Computed values

* Mg-Ta-Ir compound Mg3TaIr4 (P4/mmm), v(Ta)^{0}, 32 atoms/cell: DFT-r2SCAN mean radial shift ⟨Δr⟩ of the defect's first neighbours (negative if inward) -0.003 Å, maximum host-atom displacement Δr_max 0.070 Å
* Ag-Cu compound Ag9Cu (Pmmm), (110)-oriented surface, d_slab = 4.6 Å: DFT-PBEsol DOS near EF (about ±0.2 eV) 0.274 states/eV per atom
* Ag5Cu4 (P31m), (10-10) surface, 12.4 Å film: DFT-PBEsol surface energy σ 1.25 J/m²
* titanium nickel germanide TiNiGe (P4/nmm), Ti(Ni)^{0}, 24 atoms/cell: DFT-PBEsol DOS near EF (about ±0.4 eV) 0.646 states/eV per atom